Calculated properties

When Cs2Sn2WN4 (R-3, No. 148) is calculated with r2SCAN+rVV10, the total magnetic moment per atom is 0.0 μB per atom.